Compound  Symmetry  Case  Method  Remark  Computed smallest direct gap [eV]
Br4 Li1 Na1 Sr1  Cm  at 2 GPa  HSE06  -  5.558
CdI2-type SiS2  P-3m1  +1% uniaxial strain along [11-20], other dimensions held  r²SCAN0  -  3.842
ZrFeRhGa  F-43m  +1.5% biaxial strain in the (001) plane, other dimensions held  HSE06  doubtful  0.775
Al2 Se2 Te1  I4<sub>1</sub>md  -4.5% uniaxial strain along [100], other dimensions held  LDA  -  2.211